Calculated properties

* SrGeSb (Cmcm): DFT-r2SCAN density 5.32 g/cm³, cohesive energy 3.34 eV/atom, states at Fermi level 0.568 per eV per atom
* LaCuOI$_{2}$ (P4/nmm): r²SCAN+D4 density 5.85 g/cm³, energy above competing phases 15 meV/atom
* YPaPt$_{4}$ intermetallic (I4mm): DFT-r2SCAN density 15.63 g/cm³, energy above competing phases -15 meV/atom, cohesive energy 6.74 eV/atom, states at Fermi level 0.40 per eV per atom
* indium vanadium oxide (InVO$_{4}$) (I4$_{1}$/amd): DFT-PBEsol density 5.21 g/cm³; vs measured: InVO4 (phase not stated): density 4.61 g/cm³ (crystalline phase)
* titanium molybdenum phosphide (TiMoP) (P-62m): DFT-r2SCAN density 6.78 g/cm³, energy above competing phases -115 meV/atom, cohesive energy 5.55 eV/atom, states at Fermi level 0.35 per eV per atom
* praseodymium rhodium carbide (PrRhC$_{2}$) (Amm2): DFT-r2SCAN density 7.58 g/cm³, energy above competing phases 11 meV/atom, states at Fermi level 0.18 per eV per atom
* Na2UO4 (Cmmm): r²SCAN+rVV10 density 5.23 g/cm³, energy above competing phases 70 meV/atom, cohesive energy 5.57 eV/atom; vs measured: density 5.71 g/cm³ (orthorhombic)
* CsNaO3Zr (#107): DFT-r2SCAN density 4.86 g/cm³, energy above competing phases 77 meV/atom, cohesive energy 5.32 eV/atom